DFT results

compound & symmetry & functional & shear elastic modulus [GPa] & modulus of elasticity in tension [GPa] & Poisson ratio & mass per unit volume [g cm⁻³] & bulk modulus −V(∂P/∂V) [GPa] & Ranganathan–Ostoja-Starzewski anisotropy index \\
\hline
Ba4Pt3Zn & No. 25 & r2SCAN meta-GGA & 14.5 & 38.2 & 0.32 & 8.02 & 35.4 & 0.23 \\
Fe4Ir & No. 87 & r2SCAN meta-GGA & 87.7 & 230 & 0.31 & 11.1 & 206 & 0.60 \\
Ba3B2N4 & No. 19 & r2SCAN meta-GGA & 22.9 & 60.9 & 0.33 & 4.66 & 59.3 & 0.39 \\
Y6Sb2PTe3 & No. 12 & r²SCAN+rVV10 & 41.7 & 104 & 0.24 & 5.84 & 67.5 & 1.0 \\